[PET-OMat-S (machine-learned potential)] MgRuAl [Pmmm]: isotropic shear modulus μ (Hill approximation) = 43.44 GPa, modulus of elasticity (Hill average) = 112.8 GPa, Poisson's ratio (Hill) = 0.299, polycrystalline longitudinal sound velocity = 5.767 km s⁻¹, transverse acoustic velocity vT in polycrystalline form = 3.090 km s⁻¹, Debye temperature from elastic constants = 388.2 K
[optB86b-vdW] LaPd2Cd [R-3m]: average DOS within approximately ±0.2 eV of the Fermi level = 0.533 states/eV per atom, ⟨vF⟩ = 4.960 10⁵ m/s
[WC+SOC] HfZr2Au [P4/mmm]: average DOS within approximately ±0.2 eV of the Fermi level = 0.793 states/eV per atom, ⟨vF⟩ = 2.503 10⁵ m/s
[r²SCAN+rVV10] FePTe [P21/c]: calculated lowest direct bandgap = 1.094 eV
[vdW-DF3-opt2] Mg2SCl2 [P-3m1]: hole effective mass mh* harmonically averaged over directions = 0.669 m_e
[GGA-PBEsol] CuZr2As3 [P-4m2]: volume = 18 Å³/atom
[GGA-PBEsol] ScSi2 [I41/amd]: ρ0λ along c = 8.805 10⁻¹⁶ Ω m²
[SCAN+rVV10] Ba2LaZrO6 [C2/m], pressurized to 8 GPa: average DOS within approximately ±0.2 eV of the Fermi level = 0.809 states/eV per atom